Computed values

bare monoclinic HfO2(001), surface Hf atom (bonded to 6 O, and to O of the adsorbate; 1.1 Å below the adsorbate-free surface's top heavy atom) beside intact adsorbed MeOH, coverage 0.95 per nm² by r2SCAN ΔSCF on r2SCAN+rVV10 geometries (remark: its lab check passed, but had no case like this; the surface is metastable, as it has a lower form; at best metastable, as a reacted form is lower; less sure for a transition metal in a compound) => Hf 4f7/2 BE shift from the substrate signal 0.12 eV, Hf 4f7/2 XPS shift due to initial-state effects, measured from the substrate's own peak -0.02 eV, Hf 4f7/2 XPS shift due to final-state effects, measured from the substrate's own peak 0.14 eV